Calculated properties

Q: What does HLE17 give for Si3GeSn2 in I-4m2?
A: The hole mass (harmonic mean over directions) is 0.086 m_e.

Q: What does rVV10 give for VNaOCl$_{4}$ in #5 (remark: doubtful)?
A: The hole mass (harmonic mean over directions) is 3.244 m_e.

Task: estimate the DFT-r2SCAN result for MgTiRhGa in F-43m.
Answer: hole mass (harmonic mean over directions) 0.873 m_e, shear modulus (Hill average) 54.99 GPa, Young's modulus (Hill average) 146.2 GPa, elastic constant C11 171.1 GPa and elastic constant C12 129.3 GPa

Task: estimate the BEEF-vdW result for CdPbSSe in #186.
Answer: hole mass (harmonic mean over directions) 0.908 m_e

Q: What does DFT-PBEsol give for ordered Sr$_{0.5}$Ca$_{0.5}$SnO$_{3}$ in #44 (remark: doubtful)?
A: The hole mass (harmonic mean over directions) is 1.905 m_e.

Q: What does DFT-PBEsol give for MgCuP in P63mc?
A: The hole mass (harmonic mean over directions) is 0.201 m_e, the shear modulus (Hill average) is 44.19 GPa, the Young's modulus (Hill average) is 115.1 GPa, the energy relative to the F-43m structure is -45.03 meV/atom and the Poisson's ratio (Hill average) is 0.302.

Q: What does HISS give for Mn$_{3}$MgSTe$_{3}$ in #5 (remark: doubtful)?
A: The hole mass (harmonic mean over directions) is 0.558 m_e and the largest spin moment on one atom is 4.620 μB.

Q: What does DFT-PBEsol give for VMg$_{2}$O$_{3}$ in #71?
A: The hole mass (harmonic mean over directions) is 1.983 m_e, the shear modulus (Hill average) is 119.0 GPa, the Young's modulus (Hill average) is 290.3 GPa, the largest spin moment on one atom is 2.059 μB, the Poisson's ratio (Hill average) is 0.219 and the longitudinal speed of sound in a polycrystal is 8.704 km/s.

Task: estimate the TASK result for RuTaAs in #216.
Answer: hole mass (harmonic mean over directions) 0.601 m_e

Q: What does AK13 give for LiBC4As4 in P-43m?
A: The hole mass (harmonic mean over directions) is 3.652 m_e.

Q: What does DFT (LDA) give for Sr$_{4}$As$_{2}$HBr in #166?
A: The hole mass (harmonic mean over directions) is 0.720 m_e.

Q: What does LMBJ give for Ga$_{2}$BeSiN$_{4}$ in #121?
A: The hole mass (harmonic mean over directions) is 0.653 m_e.

Q: What does DFT-PBEsol give for ordered Mg$_{0.25}$Cd$_{0.25}$Zn$_{0.5}$S in #38?
A: The hole mass (harmonic mean over directions) is 0.409 m_e, the shear modulus (Hill average) is 24.15 GPa, the Young's modulus (Hill average) is 64.80 GPa, the Poisson's ratio (Hill average) is 0.342 and the longitudinal speed of sound in a polycrystal is 5.104 km/s.

Task: estimate the mBEEF result for NaBC in #187.
Answer: hole mass (harmonic mean over directions) 0.387 m_e

Task: estimate the DFT-r2SCAN result for Cs2SnHgCl6 in R-3.
Answer: hole mass (harmonic mean over directions) 0.510 m_e, shear modulus (Hill average) 9.01 GPa, Young's modulus (Hill average) 24.54 GPa, elastic constant C11 41.12 GPa and elastic constant C12 25.03 GPa

Task: estimate the DFT-r2SCAN result for In2GaAlSb4 in I-42m.
Answer: hole mass (harmonic mean over directions) 0.079 m_e

Task: estimate the DFT (LDA) result for Ga$_{2}$Mg$_{2}$O$_{5}$ in #160 (remark: doubtful).
Answer: hole mass (harmonic mean over directions) 3.055 m_e

Task: estimate the rMGGAC result for ordered Mg$_{0.4}$Zn$_{0.6}$Se in #160.
Answer: hole mass (harmonic mean over directions) 0.529 m_e

Q: What does r2SCAN+rVV10 give for ZnPbTe$_{2}$ in #156?
A: The hole mass (harmonic mean over directions) is 0.214 m_e.

Task: estimate the DFT-PBEsol result for Zn$_{5}$MgSe$_{6}$ in #156.
Answer: hole mass (harmonic mean over directions) 0.300 m_e, shear modulus (Hill average) 24.40 GPa, Young's modulus (Hill average) 64.60 GPa, elastic constant C11 96.40 GPa and elastic constant C12 47.02 GPa

Task: estimate the r2SCAN-L result for Cs5AgI4 in I4/mmm.
Answer: hole mass (harmonic mean over directions) 1.061 m_e

Task: estimate the DFT-PBEsol result for GaAgGeS$_{4}$ in #82.
Answer: hole mass (harmonic mean over directions) 1.412 m_e, shear modulus (Hill average) 19.74 GPa, Young's modulus (Hill average) 50.66 GPa, elastic constant C11 56.79 GPa and elastic constant C12 21.49 GPa

Q: What does WC give for Ta$_{2}$AlScO$_{8}$ in #65?
A: The hole mass (harmonic mean over directions) is 1.931 m_e.

Q: What does SCAN give for ZrLiNO in #59 (remark: doubtful)?
A: The hole mass (harmonic mean over directions) is 0.459 m_e.